First-principles data

UCuSb2 in No. 129, (100) face, 8.6 Å film by LDA → total magnetic moment per atom 0.55 μB per atom
InAl3P3Sb in No. 160, (11-20) face, 4.1 Å film by HSEsol → calculated minimum vertical band gap 2.600 eV
CsAgZrF6 in No. 149, neutral O in an interstitial position (O_{i}), 27-atom cell, from the pure elements by SevenNet-l3i5+D3(BJ) (machine-learned potential) → ΔE_f 1.69 eV
CoAgCu5 in I4mm, neutral Cu vacancy (site 1 of 5), 35-atom cell by r2SCAN → average outward movement of the atoms coordinating the defect site -0.036 Å, maximum host-atom displacement 0.074 Å
CaPtGa in No. 187, neutral Ga-on-Ca antisite (GaCa), 36-atom cell, from the pure elements by HSE06 (remark: doubtful: it includes the strain energy of another functional's geometry) → ΔE_f 1.19 eV
Nb4V2Mo3 in P-3m1 by SevenNet-0 (machine-learned potential) → mean atomic volume 16.5 Å3/atom
VPd7 in No. 139, (100) face, 5.8 Å film by r2SCAN+rVV10 → total magnetic moment per atom 0.10 μB per atom
BaAg2GeSe2S2 in No. 42 by PBEsol (remark: doubtful: the cell and its end members may not have kept one structure) → E_mix (ref. BaAg2GeS4 and BaAg2GeSe4, both I-42m) 7.842 meV per atom
MnFe2Al in No. 225, Al-site Au (AuAl), 1 in 8 by r2SCAN (remark: not the ground state) → unit-cell parameter a 5.876 Å, average of the 8 shortest interatomic distances from the doping site 2.580 Å, lattice volume change on a per-atom basis 1.785 %
LiTlSe2 in No. 122, (110) face, 4.2 Å film by vdW-DF3-opt1 → electron affinity (EA) 4.50 eV
TaV5C4 in No. 12, (100) face, 6.1 Å film by PBEsol → DOS near E_F (about ±0.2 eV) 1.053 states/eV per atom
TaSn3S2Se6 in No. 156, neutral Ta vacancy (VTa), 48-atom cell by TM → DOS near E_F (about ±0.4 eV) 0.222 states/eV per atom
ScRhGe in No. 62, (010) face, 6.2 Å film by HSE06 (remark: doubtful: it includes the strain energy of another functional's geometry) → surface energy γ 1.83 J/m²
NbV2Ir5 in No. 38 by revTPSS → calculated E_g 0.00 eV
La2NiZn3 in No. 25 by r2SCAN+SOC → DOS near E_F (about ±0.4 eV) 0.806 states/eV per atom
Sr4SiGe3F4 in No. 6 by HSE06 → E_mix (ref. SrGeF and SrSiF, both R-3m) 2.248 meV per atom
La4YGa5 in No. 123, (110) face, 7.8 Å film by r2SCAN → surface energy γ 1.00 J/m²
HfZrTi2N4 in No. 166 by r2SCAN → unit-cell parameter a 3.124 Å, unit cell dimension c 30.37 Å
FrLiAg2S2 in No. 12 by HSE06 → average bond length from Li to its 2 closest atoms 2.279 Å, average bond length from Ag to its 2 closest atoms 2.362 Å
CaMgIn in No. 129, (100) face, 8.9 Å film by MACE-MPA-0 (machine-learned potential) → surface energy γ 0.67 J/m²
Ag2AuSn in No. 63 by HSE06 → ΔH_f -0.01 eV/atom
CsKNa2Te2 in No. 99, Te-site Br (BrTe) (site 2 of 2), 1 in 8 by r2SCAN → substitutional energy 0.54 eV
Sc4AgAl3 in No. 47, neutral Al-on-Sc antisite (AlSc) (next to 4 Ag and 4 Al), 32-atom cell, from the pure elements by HSE06 (remark: doubtful: it includes the strain energy of another functional's geometry) → ΔE_f 0.67 eV
W2MoSe3STe2 in Cm by HSE06+D3 → ρ_calc 8.548 g/cc, average nearest-neighbor distance 2.514 Å, unit-cell parameter a 17.24 Å, cell parameter along the b axis 3.320 Å, unit cell dimension c 6.991 Å, conventional unit-cell parameter β 106.4 °
TiVC in No. 122, (110) face, 7.3 Å film by PBEsol → E_vac − E_F 3.20 eV
AlBN2 in No. 115, neutral N vacancy (VN) (next to 4 Al), 32-atom cell, from the pure elements by MS1 (remark: doubtful: it includes the strain energy of another functional's geometry) → ΔE_f 4.90 eV
BaAs in P-62m by HSE06 → calculated E_g 0.95 eV
Cs2MoF6 in No. 164, Cs-site Ba (BaCs), 1 in 6 by TASK (remark: doubtful: the cell's symmetry or starting geometry may have kept it from a lower structure) → maximum atom-resolved spin moment 2.123 Bohr magnetons
La2Pd6Zn in No. 164, neutral B in an interstitial position (B_{i}), 27-atom cell by r2SCAN+SOC → DOS near E_F (about ±0.4 eV) 0.304 states/eV per atom
TaAlB in No. 63, (100) face, 4.9 Å film by HSE06 → DOS near E_F (about ±0.2 eV) 0.506 states/eV per atom
Ga6N4PAs in No. 156, Ga-site Fe (FeGa) (site 5 of 6), 1 in 18 by PBEsol (remark: doubtful: the moment doesn't fit the electron count, so bands are partly filled on this k-mesh) → total magnetization of the cell 4.028 Bohr magnetons, maximum atom-resolved spin moment 3.379 Bohr magnetons
Pt4S5Te3 in Pm, neutral S vacancy (site 5 of 5), 24-atom cell, from the pure elements by rev-vdW-DF2 (remark: doubtful: it includes the strain energy of another functional's geometry) → ΔE_f 2.06 eV